the reaction BH3* + F* → BH2* + HF* on Rh(111) precovered with 11.9 F per nm², 1.01 nm² cell
functional: r2SCAN+rVV10//rev-vdW-DF2
remark: the same calculation in rev-vdW-DF2 missed its lab check on clean surfaces' barriers; only an estimate, as no saddle converged; the slab's lower magnetic state isn't used
activation barrier from the separately adsorbed reactants: 0.59 eV